Computed values

crystal & space group & system & method & remark & bulk modulus B [GPa] \\
\hline
CdZr₃O & Cmcm & - & PET-MAD-S 1.6 (machine-learned potential) & - & 120 \\
Hf₆VCrMn₈ & I4/mmm & using the Ti₆VCrMn₈ cell parameters & r²SCAN & doubtful & 275 \\
Mg₂CuAlS₄ & I4̄2m & - & PET-OMat-S (machine-learned potential) & - & 65 \\
ordered MnSe₀.₂Te₀.₈ & I4̄m2 & - & HSE & not the ground state & 43 \\
Au₇Ni₃ & C2/m & - & MACE-MPA-0 (machine-learned potential) & - & 141 \\
Mn₂Co₅Pt & P4mm & - & PET-OMat-S (machine-learned potential) & - & 163 \\
AsNi₂GaO₆ & R3 & using the SbNi₂GaO₆ cell parameters & MACE-MPA-0 (machine-learned potential) & - & 103 \\
CaMgIn₂Al & I4̄m2 & - & MACE-MPA-0 (machine-learned potential) & - & 42 \\
Zr4TiC4 & I4/m & - & r²SCAN & - & 186 \\
Cr3NiN & P-4m2 & - & r²SCAN & - & 280 \\
Ni₃Fe₄ & I4/mmm & - & MACE-MPA-0 (machine-learned potential) & - & 179 \\
Co2AgS4 & Fd-3m & - & SevenNet-0 (machine-learned potential) & - & 97 \\
VPtAl & P6₃/mmc & using the MnPtAl cell parameters & MACE-MPA-0 (machine-learned potential) & - & 136 \\
RbKTiCl₆ & I4̄ & - & r²SCAN & - & 16 \\
FeCo7 & P-6m2 & - & SevenNet-l3i5 (machine-learned potential) & - & 112 \\
Sc₃CoGa & P6₃/mmc & - & MACE-MPA-0 (machine-learned potential) & - & 74 \\
SrAgAl & P6̄2m & - & PET-MAD-S 1.6 (machine-learned potential) & - & 45 \\
In₂B₂As₃Bi & Fmm2 & - & PET-OMat-S (machine-learned potential) & - & 59 \\
ZnSc2SnO6 & R3 & - & MACE-MPA-0 (machine-learned potential) & - & 143 \\
TaCoRuAl5 & Pmm2 & - & GGA-PBEsol & - & 158 \\
NbMnGa & P6₃/mmc & - & GGA-PBEsol & - & 153 \\
TiCoNiCu & Pmmm & - & HSE & - & 200 \\
PtHgF₆ & R3̄ & - & SevenNet-l3i5+D3(BJ) (machine-learned potential) & - & 39 \\
CuCd2GaTe4 & I-42m & - & GGA-PBEsol & - & 49 \\
Ni₉ZnSn₂ & P4/mmm & - & r²SCAN & - & 187 \\
FePd2PtNi4 & Pmmm & - & PET-OMat-S (machine-learned potential) & - & 172 \\
Fe₂Pt₃Mn₂ & C2/m & - & MACE-MPA-0 (machine-learned potential) & not the ground state & 166 \\
C₁₄H₁₀In₂Cl₄O₄ & P1̄ & - & rVV10 & doubtful: it relaxed to a cell whose proportions differ from the given one's by over 8% & 14 \\
Hf3Ga2 & P4/mbm & on the lattice of Hf3Si2 & r²SCAN & - & 165 \\
MgSnN2 & Cm & - & GGA-PBEsol & - & 127 \\
Ag3Ir2Co5 & P3m1 & - & PET-OMat-S (machine-learned potential) & - & 168 \\
La₃Pd₄Cd₄ & Immm & - & SevenNet-0 (machine-learned potential) & - & 71 \\